{"compound": "palladium platinum sulfide PdPt3S4", "space_group": "C2/m", "method": "PET-MAD-S 1.6 (machine-learned potential)", "V/N [Å³ per atom]": 17.0}